Calculated properties

free-standing (100) slab of cubic (Fm-3m) ZrO2 with 6 cation layers, bare surfaces, constrained to its original symmetry / r2SCAN+rVV10 (remark: not checked against measurements; keeps its phase only while its symmetry is held) / effective coordination number in cation layer 1 (counted from the surface, mean of both faces): 5.3 / effective coordination number in cation layer 2 (counted from the surface, mean of both faces): 7.7 / effective coordination number in cation layer 3 (counted from the surface, mean of both faces): 7.9
free-standing (100) slab of polar orthorhombic (Pca21) HfO2 with 2 cation layers, polar axis: c, surface substitution: one O by 2 F, substitutions per face: 2, cell area: 25 Å² / r2SCAN+rVV10 (remark: not checked against measurements) / effective coordination number in cation layer 1 (counted from the surface, mean of both faces): 6.6
unsupported 4-cation-layer Hf0.5Zr0.5O2 (110) slab cleaved from the tetragonal P42/nmc phase, indexing cell 3.6 × 3.6 × 5.2 Å, alternate-plane Hf/Zr order, substitution per face: 2 × (2 F for one O) per 26 Å² / r2SCAN+rVV10 (remark: not checked against measurements; the film left that phase as it relaxed, and what it became depends on the search) / effective coordination number in cation layer 1 (counted from the surface, mean of both faces): 6.9 / effective coordination number in cation layer 2 (counted from the surface, mean of both faces): 6.8